BiSbTe3 (R3m, rhombohedral) was studied in r2SCAN+D3(BJ), where its volume equals 33.8 Å³ per atom.